Simulation summary

[r²SCAN shifted to the HSE06 gap] La2CuP2O (C2/m): onset of direct absorption at 10 per μm = 1.68 eV
[r²SCAN shifted to the HSE06 gap] Pu3YLi4S8 (R-3m): onset of direct absorption at 10 per μm = 2.69 eV
[r²SCAN shifted to the HSE06 gap + SOC] AuCs (Cmcm): onset of direct absorption at 10 per μm = 1.58 eV, direct absorption at 589 nm = 26 per μm
[r²SCAN+U shifted to the HSE06 gap] Mn2CuLiO6 (Cm): onset of direct absorption at 10 per μm = 2.69 eV, direct absorption at 589 nm = 0.45 per μm
[r²SCAN+U shifted to the HSE06 gap] CoNiP4O12 (C2/c): onset of direct absorption at 10 per μm = 6.96 eV
[r²SCAN+rVV10 shifted to the HSE06 gap] C3H7O8Yb (P-1): onset of direct absorption at 10 per μm = 9.47 eV
[r²SCAN shifted to the HSE06 gap + SOC] Tl2K2Se2S (C2/m): onset of direct absorption at 10 per μm = 0.92 eV
[r²SCAN shifted to the HSE06 gap] OsK4O4 (I4/m): onset of direct absorption at 10 per μm = 3.02 eV
[r²SCAN+rVV10 shifted to the HSE06 gap] Rb2NaEuCl6 (Fm-3m): onset of direct absorption at 10 per μm = 2.94 eV
[r²SCAN+rVV10 shifted to the HSE06 gap] Rb2AgCrS4 (Fddd): onset of direct absorption at 10 per μm = 2.35 eV
[r²SCAN shifted to the HSE06 gap] HoB12H12 (C2/c) (remark: 4f levels left out): onset of direct absorption at 10 per μm = 3.63 eV
[r²SCAN+rVV10 shifted to the HSE06 gap] SnKRbBr4 (I4mm): onset of direct absorption at 10 per μm = 2.00 eV